Simulation summary

Calculations on NaDyTi₂O₆ in Pmn2₁, #31 with r2SCAN+DMFT at 600 K, paramagnetic (remark: 4f moments left out) yield a largest instantaneous local moment along one axis by DMFT of 1.14 μB and a paramagnet's largest lasting local moment along one axis by DMFT of 0.00 μB.
Calculations on Sr₂NdSmMn₄O₁₂ in Cm, #8 with PBEsol+DMFT at 600 K, paramagnetic (remark: 4f moments left out; 4f levels left out) yield a largest instantaneous local moment along one axis by DMFT of 3.57 μB, a paramagnet's largest lasting local moment along one axis by DMFT of 3.40 μB and a paramagnet's gap by DMFT of 0.0 eV.
Calculations on CaCu₃Ge₄O₁₂ in Im3̄, #204 with PBEsol+DMFT at 600 K, paramagnetic yield a largest instantaneous local moment along one axis by DMFT of 0.94 μB and a paramagnet's largest lasting local moment along one axis by DMFT of 0.90 μB.
Calculations on Ca₂CoSi₂O₇ in P4̄2₁m, #113 with PBEsol+DMFT at 600 K, paramagnetic yield a largest instantaneous local moment along one axis by DMFT of 2.89 μB, a paramagnet's largest lasting local moment along one axis by DMFT of 2.87 μB and a gap of the paramagnet by DMFT of 4.21 eV.